Simulation summary

Compound  Case  Functional  Remark  Result
H₃O⁺-mediated Ge–Si bond hydrolysis in Ge(OH)₃–SiH₃ (SiGe cluster model) in aqueous solution  3 further explicit waters, etchant at 1 mol/L, dissociative path  ωB97M-V/SMD//B3LYP-D4  this method missed its lab check; no saddle was found, so a constrained structure stands in for it; probably too high, as the hydronium must stay beside the bond  relative electronic energy of TS2 (Ge-O forming and H transfer) vs. separated reactants 129.1 kJ/mol
etch reaction in which HCl in water breaks the Zn-O bond of Zn(OH)(H₂O)₂-OZn(OH)(H₂O)₂ (a cluster mimicking IGZO, ITO or another oxide of In, Ga, Zn or Sn)  3 further explicit waters, etchant at 1 mol/L, its parts already together, a path on which the metal first binds the new group  ωB97M-V/SMD//B3LYP-D4  this method missed its lab check; includes the metal's uptake of water; the metal may hold too few waters; forms with a further bridge, which can be much lower, were left out  electronic energy of TS2 (Zn-O bond cleavage) relative to the separated reactants -126.0 kJ/mol
Ge-Ge bond oxidation of Ge(OH)₃-GeH₃ (germanium cluster model) by H₂O₂ with NH₃ in aqueous solution  3 further explicit waters, etchant at 1 mol/L, its parts already together, multistep oxidation  ωB97M-V/SMD//B3LYP-D4  this method missed its lab check; probably too high, as this functional overestimates saddles with a long O-O bond  electronic energy of the second transition state relative to the separated reactants (Ge-O forms, Ge-Ge breaks, O-O breaks and 2 H transfers) 33.5 kJ/mol